TiTaWAl (F-43m), Nb substituting for Ti, 1 in 8 by rev-vdW-DF2 (remark: doubtful) → density of states within about 0.4 eV of the Fermi energy 0.774 states/eV per atom
Hg₂K₂AsSb (P3m1), (112̄0) face, 4.7 Å film by r2SCAN+D4 → theoretical band-gap energy 1.17 eV
Al₄Np (Imma) by PBEsol+SOC (remark: not the ground state) → density of states within about 0.2 eV of the Fermi energy 1.356 states/eV per atom, largest local magnetic moment (spin contribution) 3.112 μB, maximum magnitude of the site-projected orbital moment 3.027 μB
AsP₃ (R3), neutral hydrogen interstitial (Hᵢ), 36-atom cell, As-rich by r2SCAN+rVV10 → defect formation energy 1.00 eV
Y₂Ge₅ (Pmmn), (100) face, 5.8 Å film by r²SCAN (remark: doubtful) → density of states within about 0.2 eV of the Fermi energy 0.611 states/eV per atom
CoZr₆Se₂ (P31m), neutral hydrogen interstitial (Hᵢ), 27-atom cell by mBEEF → density of states within about 0.4 eV of the Fermi energy 0.632 states/eV per atom
ZrF4 (I41/amd), Bi substituting for Zr, 1 in 8 by r2SCAN+D3(BJ) → total spin magnetic moment of the cell 1 μB, largest local magnetic moment (spin contribution) 0.203 μB
MgBeSnPbAs4 (I-4) by PET-MAD-S 1.6 (machine-learned potential) → V/N 25.5 Å3/atom